Formula; Space group; Case; Method; Remark; Result
2H-MoSSe; -; P incorporated on the S sublattice, +1.5% biaxial strain in the (0001) plane, 1/8 doping; PBE+D3(BJ); -; "a-axis lattice constant 3.260 Å; c 12.10 Å; mean dopant–neighbour distance over the 3 closest atoms 2.411 Å; relative change in volume per atom -1.626 %"
HfTiS4; Pc; (010) surface, 11.9 Å film; DFT (PBE); -; specific surface energy 0.35 J m⁻²
YAl3O6; R3; neutral O vacancy (4-fold site), 40-atom cell, from the pure elements; DFT (PBE); doubtful: it includes the strain energy of another functional's geometry; energy of formation 6.18 eV
ordered In0.5Ga0.5N; R-3m; (11-20)-oriented surface, 4.7 Å thick film; r2SCAN0; doubtful: the run may have ended in a false, metastable or unconverged electronic or spin state; E_vac − E_F 4.67 eV
CdI2-type hafnium diselenide; -; 2D sheet, number of layers: 2; DFT (r2SCAN); -; ionization energy 5.79 eV
NbWMo; P3m1; -; DFT (r2SCAN); -; "a-axis lattice constant 4.522 Å; c 2.777 Å"
ordered CdSe0.625Te0.375; Cm; Br incorporated on the Se sublattice (site 1 of 5), on 1 of 10 sublattice sites; DFT (PBEsol); -; ΔE_sub 0.47 eV
Si4CGe3; Amm2; As substituting for Ge (site 2 of 2), 1 in 12; TPSS; -; mean density of states in a window of roughly ±0.4 eV centred on E_F 0.129 states/eV per atom
LaY2LuO6; Pm; Sr incorporated on the Y sublattice (7-fold site), on 1 of 6 sublattice sites; DFT (PBEsol); -; "a-axis lattice constant 5.904 Å; b 3.775 Å; c 6.346 Å; mean dopant–neighbour distance over the 7 closest atoms 2.575 Å; relative change in volume per atom 2.746 %"
Li3Sb; Pm-3m; -; DFT (r2SCAN); -; a-axis lattice constant 4.195 Å
GeSeS; I212121; -; DFT (PBE); doubtful: it includes the strain energy of another functional's geometry; heat of formation -0.28 eV per atom
ordered Al2Sn0.5Si0.5O5; Amm2; -; DFT (PBEsol); -; bulk modulus B_0 197 GPa